Calculated properties

optB88-vdW//rev-vdW-DF2 run on elementary step AlH3Br(ads) + ZrBr3(ads) → ZrHBr3(ads) + AlH2Br(ads) on Al-terminated D0_23 ZrAl3(110) (remark: this method puts whole depositions too far uphill) finished: reaction energy (each species adsorbed separately) = -0.81 eV
HSE06-D3(BJ)//r2SCAN+rVV10 run on hydroxylated rutile SnO2(110), with 4.7 terminal OH and 4.7 bridging OH per nm², reaction O-SnI3* + H2O → O-SnI2(OH)* + HI (co-reactant's ligand exchange; following O-H* + SnI4 → O-SnI3* + HI; the grafted Sn is bonded to one O and one OH of the surface), 1.29 nm² cell (remark: sensitive to the slab's thickness) finished: calculated gap of the thin slab with its surface states (before the step) = 1.64 eV, highest occupied level of the slab (before the step, relative to vacuum) = -7.28 eV, lowest unoccupied level of the slab (before the step, relative to vacuum) = -5.64 eV, calculated gap of the thin slab with its surface states (after the step, with any gaseous product gone) = 1.76 eV, highest occupied level of the slab (after the step, with any gaseous product gone, relative to vacuum) = -7.30 eV, lowest unoccupied level of the slab (after the step, with any gaseous product gone, relative to vacuum) = -5.54 eV